First-principles data

compound & theory & remark & result \\
\hline
amorphous Co81B10Mo9 & DFT (r2SCAN) & a learned potential made the glass & harmonic specific heat at 100 K 0.221 J g⁻¹ K⁻¹; harmonic specific heat at 150 K 0.302 J g⁻¹ K⁻¹; harmonic specific heat at 200 K 0.347 J g⁻¹ K⁻¹; harmonic specific heat at 250 K 0.373 J g⁻¹ K⁻¹; harmonic specific heat at room temperature 0.389 J g⁻¹ K⁻¹; harmonic specific heat at 400 K 0.407 J g⁻¹ K⁻¹ \\
amorphous Ta63La37 oxide & r2SCAN+rVV10 & a learned potential made the glass & harmonic specific heat at 100 K 0.139 J g⁻¹ K⁻¹; harmonic specific heat at 150 K 0.198 J g⁻¹ K⁻¹; harmonic specific heat at 200 K 0.242 J g⁻¹ K⁻¹; harmonic specific heat at 250 K 0.275 J g⁻¹ K⁻¹; harmonic specific heat at room temperature 0.300 J g⁻¹ K⁻¹; harmonic specific heat at 400 K 0.332 J g⁻¹ K⁻¹ \\
amorphous Hf62Al22Si8Zr8 oxide & r2SCAN+rVV10 & a learned potential made the glass & harmonic specific heat at 500 K 0.403 J g⁻¹ K⁻¹; harmonic specific heat at 600 K 0.419 J g⁻¹ K⁻¹ \\
glassy SiLaON (37.1 at.% Si, 3.2 at.% La, 20.9 at.% O and 38.8 at.% N) & r2SCAN+rVV10 & a learned potential made the glass & harmonic specific heat at 100 K 0.174 J g⁻¹ K⁻¹; harmonic specific heat at 150 K 0.303 J g⁻¹ K⁻¹; harmonic specific heat at 200 K 0.420 J g⁻¹ K⁻¹; harmonic specific heat at 250 K 0.523 J g⁻¹ K⁻¹; harmonic specific heat at room temperature 0.610 J g⁻¹ K⁻¹; harmonic specific heat at 400 K 0.740 J g⁻¹ K⁻¹ \\
melt-quenched amorphous Fe-B-Al (27 at.% B and 5 at.% Al, balance Fe) & DFT (r2SCAN) & a learned potential made the glass & harmonic specific heat at 500 K 0.549 J g⁻¹ K⁻¹; harmonic specific heat at 600 K 0.561 J g⁻¹ K⁻¹ \\
glassy barium aluminum hafnium oxide (Ba$_{0.36}$Al$_{0.35}$Hf$_{0.29}$O$_{1.465}$) & r2SCAN+rVV10 & a learned potential made the glass & harmonic specific heat at 100 K 0.162 J g⁻¹ K⁻¹; harmonic specific heat at 150 K 0.228 J g⁻¹ K⁻¹; harmonic specific heat at 200 K 0.279 J g⁻¹ K⁻¹; harmonic specific heat at 250 K 0.318 J g⁻¹ K⁻¹; harmonic specific heat at room temperature 0.347 J g⁻¹ K⁻¹; harmonic specific heat at 400 K 0.385 J g⁻¹ K⁻¹ \\
amorphous Hf85Al15 oxynitride with 13% N & r2SCAN+rVV10 & a learned potential made the glass & harmonic specific heat at 100 K 0.118 J g⁻¹ K⁻¹; harmonic specific heat at 150 K 0.175 J g⁻¹ K⁻¹; harmonic specific heat at 200 K 0.221 J g⁻¹ K⁻¹; harmonic specific heat at 250 K 0.256 J g⁻¹ K⁻¹; harmonic specific heat at room temperature 0.282 J g⁻¹ K⁻¹; harmonic specific heat at 400 K 0.317 J g⁻¹ K⁻¹ \\
amorphous Ge24Ag9Te67 & r2SCAN+rVV10 & a learned potential made the glass & harmonic specific heat at 100 K 0.181 J g⁻¹ K⁻¹; harmonic specific heat at 150 K 0.201 J g⁻¹ K⁻¹; harmonic specific heat at 200 K 0.209 J g⁻¹ K⁻¹; harmonic specific heat at 250 K 0.214 J g⁻¹ K⁻¹; harmonic specific heat at room temperature 0.216 J g⁻¹ K⁻¹; harmonic specific heat at 400 K 0.218 J g⁻¹ K⁻¹ \\
glassy LaAlON (21.9 at.% La, 20.2 at.% Al, 47.5 at.% O and 10.4 at.% N) & r2SCAN+rVV10 & a learned potential made the glass & harmonic specific heat at 100 K 0.182 J g⁻¹ K⁻¹; harmonic specific heat at 150 K 0.266 J g⁻¹ K⁻¹; harmonic specific heat at 200 K 0.331 J g⁻¹ K⁻¹; harmonic specific heat at 250 K 0.380 J g⁻¹ K⁻¹; harmonic specific heat at room temperature 0.416 J g⁻¹ K⁻¹; harmonic specific heat at 400 K 0.464 J g⁻¹ K⁻¹ \\
glassy Te-Se-P (43 at.% Se and 5 at.% P, balance Te) & r2SCAN+rVV10 & a learned potential made the glass & harmonic specific heat at 100 K 0.192 J g⁻¹ K⁻¹; harmonic specific heat at 150 K 0.216 J g⁻¹ K⁻¹; harmonic specific heat at 200 K 0.227 J g⁻¹ K⁻¹; harmonic specific heat at 250 K 0.233 J g⁻¹ K⁻¹; harmonic specific heat at room temperature 0.236 J g⁻¹ K⁻¹; harmonic specific heat at 400 K 0.240 J g⁻¹ K⁻¹ \\
glassy HZO (Hf:Zr = 88:12) & r2SCAN+rVV10 & a learned potential made the glass & harmonic specific heat at 100 K 0.118 J g⁻¹ K⁻¹; harmonic specific heat at 150 K 0.177 J g⁻¹ K⁻¹; harmonic specific heat at 200 K 0.224 J g⁻¹ K⁻¹; harmonic specific heat at 250 K 0.258 J g⁻¹ K⁻¹; harmonic specific heat at room temperature 0.284 J g⁻¹ K⁻¹; harmonic specific heat at 400 K 0.316 J g⁻¹ K⁻¹ \\
Al–Si–P–Li–O glass (17.4 at.% Al, 10.7 at.% Si, 5.5 at.% P, 3.3 at.% Li and 63 at.% O) & r2SCAN+rVV10 & a learned potential made the glass & harmonic specific heat at 500 K 1.02 J g⁻¹ K⁻¹; harmonic specific heat at 600 K 1.08 J g⁻¹ K⁻¹ \\
amorphous Ge20Ag19Te61 & r2SCAN+rVV10 & a learned potential made the glass & harmonic specific heat at 500 K 0.219 J g⁻¹ K⁻¹; harmonic specific heat at 600 K 0.220 J g⁻¹ K⁻¹ \\
amorphous Si77B18C5 at 2.479 g/cm³ & r2SCAN+rVV10 & a learned potential made the glass & harmonic specific heat at 500 K 0.918 J g⁻¹ K⁻¹; harmonic specific heat at 600 K 0.949 J g⁻¹ K⁻¹ \\
amorphous C95H5 at 3.389 g/cm³ & r2SCAN+rVV10 & a learned potential made the glass; the glass is under strong stress & harmonic specific heat at 500 K 1.17 J g⁻¹ K⁻¹; harmonic specific heat at 600 K 1.38 J g⁻¹ K⁻¹ \\
glassy Ge-doped SiO$_{2}$ (13 cation % Ge) & r2SCAN+rVV10 & a learned potential made the glass; the cells have voids & harmonic specific heat at 500 K 0.895 J g⁻¹ K⁻¹; harmonic specific heat at 600 K 0.954 J g⁻¹ K⁻¹ \\
glassy tantalum silicon oxide (Ta$_{0.69}$Si$_{0.31}$O$_{2.345}$) & r2SCAN+rVV10 & a learned potential made the glass & harmonic specific heat at 100 K 0.141 J g⁻¹ K⁻¹; harmonic specific heat at 150 K 0.210 J g⁻¹ K⁻¹; harmonic specific heat at 200 K 0.264 J g⁻¹ K⁻¹; harmonic specific heat at 250 K 0.306 J g⁻¹ K⁻¹; harmonic specific heat at room temperature 0.339 J g⁻¹ K⁻¹; harmonic specific heat at 400 K 0.385 J g⁻¹ K⁻¹ \\
amorphous Al64Sr27Si9 oxide & r2SCAN+rVV10 & a learned potential made the glass & harmonic specific heat at 500 K 0.771 J g⁻¹ K⁻¹; harmonic specific heat at 600 K 0.808 J g⁻¹ K⁻¹ \\
melt-quenched amorphous NbNiTiZr & DFT (r2SCAN) & a learned potential made the glass & harmonic specific heat at 100 K 0.226 J g⁻¹ K⁻¹; harmonic specific heat at 150 K 0.280 J g⁻¹ K⁻¹; harmonic specific heat at 200 K 0.305 J g⁻¹ K⁻¹; harmonic specific heat at 250 K 0.318 J g⁻¹ K⁻¹; harmonic specific heat at room temperature 0.325 J g⁻¹ K⁻¹; harmonic specific heat at 400 K 0.333 J g⁻¹ K⁻¹ \\
glassy SiAlBON (29.4 at.% Si, 10.1 at.% Al, 2.5 at.% B, 18.6 at.% O and 39.4 at.% N) & r2SCAN+rVV10 & a learned potential made the glass & harmonic specific heat at 500 K 0.982 J g⁻¹ K⁻¹; harmonic specific heat at 600 K 1.05 J g⁻¹ K⁻¹ \\
glassy BSiON (22.2 at.% B, 19.7 at.% Si, 29.1 at.% O and 29.1 at.% N) & r2SCAN+rVV10 & a learned potential made the glass & harmonic specific heat at 100 K 0.231 J g⁻¹ K⁻¹; harmonic specific heat at 150 K 0.388 J g⁻¹ K⁻¹; harmonic specific heat at 200 K 0.533 J g⁻¹ K⁻¹; harmonic specific heat at 250 K 0.663 J g⁻¹ K⁻¹; harmonic specific heat at room temperature 0.777 J g⁻¹ K⁻¹; harmonic specific heat at 400 K 0.960 J g⁻¹ K⁻¹ \\
amorphous In47Sn31Si22 oxide & r2SCAN+rVV10 & a learned potential made the glass & harmonic specific heat at 500 K 0.481 J g⁻¹ K⁻¹; harmonic specific heat at 600 K 0.499 J g⁻¹ K⁻¹ \\
glassy Hf-La-O (cation ratio Hf:La = 79:21) & r2SCAN+rVV10 & a learned potential made the glass & harmonic specific heat at 100 K 0.124 J g⁻¹ K⁻¹; harmonic specific heat at 150 K 0.181 J g⁻¹ K⁻¹; harmonic specific heat at 200 K 0.224 J g⁻¹ K⁻¹; harmonic specific heat at 250 K 0.256 J g⁻¹ K⁻¹; harmonic specific heat at room temperature 0.280 J g⁻¹ K⁻¹; harmonic specific heat at 400 K 0.309 J g⁻¹ K⁻¹ \\
glassy ITO (In:Sn = 72:28) & r2SCAN+rVV10 & a learned potential made the glass & harmonic specific heat at 500 K 0.420 J g⁻¹ K⁻¹; harmonic specific heat at 600 K 0.432 J g⁻¹ K⁻¹ \\